Formula  Case  Method  Remark  Result
SiH3 adsorbed on the O-precovered (14.5 nm⁻²), Si-terminated (112) surface of tetragonal WSi2  cell cross-section 1.24 nm^2  rev-vdW-DF2  this method missed its lab check on clean surfaces; the surface itself rearranges; the layer has a lower arrangement that the search missed; may include a further rebuilding of the surface  formation energy (against SiH4(g) and H2(g)) 0.04 eV
SiH2CH3 adsorbed on Si-terminated Mo3Si(110) precovered with 8.9 Si per nm²  1.35 nm² cell  RPBE//rev-vdW-DF2  the same calculation in rev-vdW-DF2 missed its lab check on clean surfaces  formation energy (against CH4(g), SiH4(g) and H2(g)) -0.07 eV; change in adsorption energy from the clean surface (positive if weaker) 0.33 eV
atomic H adsorbed on Si-terminated MnP-type RhSi(011) (axes b < a < c) precovered with 15.2 H per nm²  cell cross-section 1.58 nm^2  rev-vdW-DF2  this method missed its lab check on clean surfaces  formation energy (against H2(g)) 0.07 eV; change in adsorption energy from the clean surface (positive if weaker) 0.35 eV
interstitial O in amorphous Ga-Zn oxide (Ga:Zn = 2:1)  at a site where it rests at charge 0 as a peroxide ion, with O bonded to Ga at 1.95 Å, Zn at 2.03 Å, Ga at 2.03 Å, and O bonded to Ga at 1.99 Å, Zn at 2.22 Å, Fermi level at the conduction band minimum, against ½O2  r²SCAN  a learned potential made the glass; not checked against measurements, and a related check on crystals missed; one site in one model; includes a lasting rearrangement of the glass  formation energy (charge -2) -1.73 eV
cyclopentadienyl complex Al(CH3CH(CH2)CH3)2Cp adsorbed on the Al-terminated (100) surface of NiAl  -  rev-vdW-DF2  this method missed its lab check; a bond is so stretched that an adsorbate may be little more than its pieces; an adsorbate's ring lies on the surface, and has nearly left its metal  formation energy (against Al(CH3CH(CH2)CH3)2Cp(g)) -2.94 eV; formation energy (against Al(s), CH4(g) and H2(g)) 7.95 eV
Sc(CH3NCH2) adsorbed on Sc/Si-terminated ScSi(010) (axes c < a < b)  -  r²SCAN+rVV10//rev-vdW-DF2  the same calculation in rev-vdW-DF2 missed its lab check  formation energy (against Sc(s), CH4(g), NH3(g) and H2(g)) 1.28 eV
SiH3SiH2SiH2 adsorbed on Si-terminated PtSi(011) (axes b < a < c) precovered with 3.8 CH2CHCH2 per nm²  cell cross-section 1.58 nm^2  RPBE//rev-vdW-DF2  the same calculation in rev-vdW-DF2 missed its lab check on clean surfaces  formation energy (against SiH4(g) and H2(g)) 0.51 eV; change in adsorption energy from the clean surface (positive if weaker) 0.77 eV
vacant O site near the interface of SiO2 on the (110) surface of Si0.75Ge0.25 strained to Si  within amorphous SiO2 at 2.6 Å from interface 2, bonded neighbors of site: 2 Si, E_F − E_V(Si0.75Ge0.25) = 0, vs. molecular O2  r²SCAN  one site in one model; its rebonding leaves an atom further out short of a bond; not checked against measurements  formation energy (charge +2) 6.79 eV
interstitial chlorine in amorphous indium zinc oxide (In:Zn = 2:1)  site where the defect resides as a chloride anion in charge state -1, Cl coordinated by Zn (2.32 Å), Zn (2.35 Å) and In (2.60 Å), Fermi level at the conduction band minimum, relative to ½Cl2  DD-PBE0  a learned potential made the glass; not checked against measurements; one site in one model; includes a lasting rearrangement of the glass  formation energy (charge -1) -0.54 eV
interstitial O near the a-SiO2/a-InGaZnO4 interface (model 2)  4.0 Å into the amorphous InGaZnO4 from interface 2, bonded to 2 In + 1 Zn at charge +1, bonded to 2 In + 1 Zn at charge -2, Fermi level at the VBM of amorphous InGaZnO4, against O2 molecules  r²SCAN  one site in one model; the defect moves or rebonds away from this site; not converged with the cell's size; its depth differs with its charge; not checked against measurements  formation energy (charge -1) 1.74 eV
molecular N2 at an interstitial site in a-Ga-Zn-O (Ga:Zn atomic ratio 5:1)  site-averaged next to voids, Fermi level at E_c, reference state: gaseous N2  r²SCAN  a learned potential made the glass; not checked against measurements; without dispersion  formation energy (charge 0) 1.01 eV
iron interstitial (Fe_i) in the vicinity of the Si(001)–SiO2 interface (structural model 2)  1.5 Å into the Si from interface 1, bonded to 4 O at charge +2, bonded to 6 Si at charge -2, Fermi level at the VBM of Si, against bcc Fe  HSE06  one site in one model; includes a wider rearrangement of the stack; the defect moves or rebonds away from this site; a hybrid's energy for a metal is a doubtful reference; not checked against measurements  formation energy (charge 0) 2.13 eV
cyclo[C(CHCH2)CHCHCHCH] on the mixed Ni/Si-terminated (010) surface of NiSi (b < a < c setting)  -  rev-vdW-DF2  this method missed its lab check  formation energy (against CH4(g) and H2(g)) 5.58 eV
CF2C(O)CC(CF)O on η2-CuAl(001), Al/Cu termination, axes chosen so that b < c < a  -  rev-vdW-DF2  this method missed its lab check; some starts fell apart, so it may be short-lived  formation energy (against H2O(g), CH4(g), HF(g) and H2(g)) 8.62 eV
OH on Al/Rh-terminated RhAl(110) in the presence of preadsorbed AlCl (3.0 × 10¹⁴ cm⁻²)  cell cross-section 1.01 nm^2  RPBE//rev-vdW-DF2  the same calculation in rev-vdW-DF2 missed its lab check on clean surfaces; the search may have missed a lower arrangement of the layer  formation energy (against H2O(g) and H2(g)) -0.14 eV; change in adsorption energy from the clean surface (positive if weaker) 0.04 eV
SiH3SiH2SiH2* on Si-terminated CoSi2(111) precovered by CO* at 3.6 nm⁻²  cell cross-section 1.12 nm^2  optB88-vdW//rev-vdW-DF2  the same calculation in rev-vdW-DF2 missed its lab check on clean surfaces  formation energy (against SiH4(g) and H2(g)) -0.70 eV
adsorbed [Ir(acac)(CO)] on the (100) surface of iridium  acac: acetylacetonate  RPBE//rev-vdW-DF2  the same calculation in rev-vdW-DF2 missed its lab check  formation energy (against Ir(s), CH4(g), H2O(g) and H2(g)) 7.77 eV
interstitial H near the Si3N4/GaN(1-100) interface  3.4 Å into the amorphous Si3N4 from interface 2, bonded to 1 N at charge +1, bonded to 1 Si at charge -1, Fermi level at the VBM of GaN, against H2 molecules  HSE06  one site in one model; the H stays a proton, with its electrons on the stack's own atoms; not checked against measurements  formation energy (charge 0) 1.30 eV
an O vacancy near the interface of GeO2 on Ge(110)  4.4 Å into the amorphous GeO2 from interface 1, at a site bonded to 2 Ge, Fermi level at the VBM of Ge, against O2 molecules  HSE06  one site in one model; not checked against measurements  formation energy (charge +2) 3.94 eV; formation energy (charge +1) 4.04 eV; formation energy (charge 0) 2.90 eV
missing As atom near the Al2O3/In0.5Ga0.5As(001) interface, As-terminated on the In0.5Ga0.5As side  1.1 Å into the In0.5Ga0.5As from interface 1, the upper As-terminated (001) face of In0.5Ga0.5As against Al2O3, at a site bonded to 1 Al + 1 Ga + 1 In, Fermi level at the VBM of In0.5Ga0.5As, against grey As  r²SCAN  one site in one model; a charge may be bound only by the small cell; not checked against measurements  formation energy (charge 0) 1.61 eV
atomic H adsorbed on Ru(10-15) precovered with 3.0 O per nm²  1.35 nm² cell  rev-vdW-DF2  this method missed its lab check on clean surfaces  formation energy (against H2(g)) -0.57 eV; change in adsorption energy from the clean surface (positive if weaker) 0.07 eV
near-interfacial H_i defect in an a-La2O3/a-SiO2 stack  depth of 4.0 Å in amorphous La2O3 from interface 1, 1 O neighbor(s) in charge state +2, 2 La neighbor(s) in charge state -1, E_F = E_VBM of a-La2O3, referenced to molecular H2  HISS  one site in one model; its depth differs with its charge; not checked against measurements  formation energy (charge -1) 3.56 eV
C on Hf's site near the interface of monoclinic HfO2(001) on amorphous SiO2  0.4 Å into the monoclinic HfO2 from interface 2, at a site bonded to 7 O, Fermi level at the VBM of monoclinic HfO2, against graphite and hcp Hf  HSE06  one site in one model; a hybrid's energy for a metal is a doubtful reference; not checked against measurements  formation energy (charge -1) 13.14 eV
O vacancy near the interface in ZrO2/SiO2/Si(001)  3.7 Å into the amorphous ZrO2 from interface 3, the second interface of SiO2 with ZrO2, at a site bonded to 3 Zr, Fermi level at the VBM of Si, against O2 molecules  r²SCAN  one site in one model; not checked against measurements  formation energy (charge +1) 5.94 eV; formation energy (charge 0) 6.29 eV
ZrBr* on Si-terminated ZrSi2(021) (c < a < b)  -  rev-vdW-DF2  this method missed its lab check  formation energy (against Zr(s), HBr(g) and H2(g)) -2.80 eV
V_O in amorphous In-W-O (In:W = 14:1 at. ratio)  averaged over sites, Fermi level at E_C, chemical potential from ½O2  HISS  a learned potential made the glass; not checked against measurements; single trapped electrons weren't searched, and may be lower in hybrids; some of its traps are shallow in r2SCAN, and may ionise in a larger cell; at some sites another trap is over 1 eV lower  formation energy (charge 0) 3.84 eV
Si on C's site near the interface of SiO2 on 4H-SiC(1-100)  0.2 Å into the amorphous SiO2 from interface 2, at a site bonded to 1 O + 3 Si, Fermi level at the VBM of 4H-SiC, against Si and graphite  r²SCAN  one site in one model; not checked against measurements  formation energy (charge +2) 0.11 eV; formation energy (charge 0) 0.19 eV; formation energy (charge -1) 3.20 eV; formation energy (charge -2) 6.63 eV
CpHf(N(CH3)2)2 on Hf/N-terminated HfN(100)  -  optB88-vdW//rev-vdW-DF2  the same calculation in rev-vdW-DF2 missed its lab check  formation energy (against Hf(s), CH4(g), NH3(g) and H2(g)) 4.72 eV
oxygen vacancy near the Al2SiO5/GaN(0001) interface  3.3 Å into the amorphous Al2SiO5 from interface 2, the N face, (000-1), of GaN against Al2SiO5, at a site bonded to 1 Al + 1 Si, Fermi level at the VBM of GaN, against O2 molecules  HISS  one site in one model; not checked against measurements  formation energy (charge 0) 6.21 eV
CH3CHC adsorbate on D0₂₃-type ZrAl3(110), Al termination  -  r²SCAN+rVV10//rev-vdW-DF2  the same calculation in rev-vdW-DF2 missed its lab check  formation energy (against CH4(g) and H2(g)) 3.20 eV
H atom in an interstitial position near the boundary between monoclinic ZrO2(001) and amorphous SiO2  6.3 Å into amorphous SiO2 from interface 1, bonded to 1 O at charge +1 and to 1 Si at charge -1, E_F at the VBM of monoclinic ZrO2, H2 molecule reference  r²SCAN  one site in one model; its depth differs with its charge; not checked against measurements  formation energy (charge +1) -1.51 eV
near-interfacial O_i defect in an a-HfO2/a-InGa3Zn2O8 stack  0.2 Å into the amorphous InGa3Zn2O8 from interface 1, bonded to 1 Hf + 1 O + 1 Zn at charge 0, bonded to 1 Hf + 1 In + 1 Zn at charge -2, Fermi level at the VBM of amorphous InGa3Zn2O8, against O2 molecules  HSE06  one site in one model; not checked against measurements  formation energy (charge -1) 3.23 eV